Computed values

With LAK on r²SCAN geometries, we obtain for an O atom (bonded to 1 Ga and 3 Zn; 3.00 Å from the defect) at an O vacancy holding one H (charge +1; as H on metal; the missing O was bonded to 2 In and 2 Zn; nearest metals Zn at 2.0 Å, Zn at 2.0 Å, In at 2.1 Å, Zn at 3.2 Å and Ga at 3.3 Å) in a-InGaZnO4 cooled at a rate of 270 × 10¹² K/s (remark: such values missed their lab check; a learned potential made the glass; includes a lasting rearrangement of the glass) a ¹⁷O quadrupole coupling C_Q (eQV_zz/h) of -3.19 MHz.